Computed values

Task: estimate the r²SCAN result for a zinc atom occupying a copper lattice site in delafossite CuFeO<sub>2</sub> (25% Zn) (remark: doubtful: two programs disagree under PBEsol).
Answer: density of states within about 0.4 eV of the Fermi level 0.374 states/eV per atom and spin polarisation near the Fermi level -99.01 %

Q: What does GW (G0W0 from PBE) give for H<sub>2</sub>Cd<sub>2</sub>O<sub>3</sub> [P-3m1]?
A: The computed band gap is 1.78 eV.

Q: What does r2SCAN+D3(BJ) give for a two-dimensional structure of Pt<sub>4</sub>SSe<sub>4</sub>Te<sub>3</sub> [Pm] (1 layer)?
A: The cleavage energy is 0.53 J/m².

Q: What does HSE give for a tellurium atom occupying a sulfur lattice site (site 4 of 4) in MgPb<sub>6</sub>S<sub>7</sub> [P-1] (1 in 14)?
A: The computed widest gap near the Fermi level is 1.277 eV and the computed gap between filled and empty levels is 1.277 eV.

Q: What does LDA give for the (100) face of ordered Cd<sub>0.6</sub>Zn<sub>0.4</sub>S [C2] (8.9 Å film)?
A: The electron affinity is 4.79 eV.

Q: What does LDA give for the (111) surface of TiRh3 [Pm-3m] (13.2 Å film) (remark: doubtful: it includes the strain energy of another functional's geometry)?
A: The surface energy is 2.62 J/m².

Q: What does SevenNet-0 (machine-learned potential) give for TiRuSi [P-62m]?
A: The energy of formation is -0.88 eV per atom.

Task: estimate the GGA-PBEsol result for AgCu<sub>9</sub> [Cmmm].
Answer: density of states within about 0.2 eV of the Fermi level 0.304 states/eV per atom, shear modulus (Hill average) 54.78 GPa, Young's modulus (Hill average) 147.6 GPa, Poisson's ratio (Hill average) 0.347, longitudinal speed of sound in a polycrystal 4.960 km/s and transverse speed of sound in a polycrystal 2.402 km/s

Q: What does r²SCAN give for a lithium atom occupying a magnesium lattice site (site 2 of 2) in Mg<sub>2</sub>ScWO<sub>6</sub> [R3] (1 in 8)?
A: The lattice constant a is 5.177 Å, the lattice constant c is 14.01 Å, the mean distance from the doped site to its 6 nearest neighbours is 2.216 Å and the change in volume per atom is -0.391 %.

Q: What does GGA-PBEsol give for a palladium atom occupying a nickel lattice site (site 2 of 3) in Mn<sub>2</sub>Pt<sub>3</sub>Ni<sub>5</sub> [P4/mmm] (20% Pd)?
A: The density of states within about 0.4 eV of the Fermi level is 1.255 states/eV per atom, the spin polarisation near the Fermi level is -8.91 %, the net spin moment of the cell is 9.97 μB and the largest spin moment on one atom is 3.505 μB.

Task: estimate the PET-OMAD-S (machine-learned potential) result for the (001) surface of MoSi2 [Pnma] (8.4 Å film).
Answer: surface energy 2.71 J/m²

Task: estimate the r²SCAN result for BaPbAl<sub>4</sub>O<sub>8</sub> [Pm].
Answer: bulk modulus 82 GPa

Q: What does LC-ωPBE give for CdBiS<sub>2</sub>Cl [C2/m]?
A: The computed widest gap near the Fermi level is 7.256 eV and the computed gap between filled and empty levels is 7.256 eV.

Task: estimate the vdW-DF3-opt1 result for the (100) face of YScIn<sub>2</sub>N<sub>4</sub> [I-4m2] (11.8 Å film).
Answer: ionization potential 4.18 eV

Q: What does DD-r2SCANH give for the neutral potassium self-interstitial in K<sub>2</sub>AuSb [Cmcm] (32-atom cell)?
A: The largest spin moment on one atom is 0.025 μB.

Q: What does r²SCAN give for a nickel atom occupying a platinum lattice site (next to 10 Pt and 2 Sc) in ScPt<sub>7</sub> [Fm-3m] (1 in 28)?
A: The lattice constant a is 7.901 Å, the mean distance from the doped site to its 12 nearest neighbours is 2.754 Å and the change in volume per atom is -0.834 %.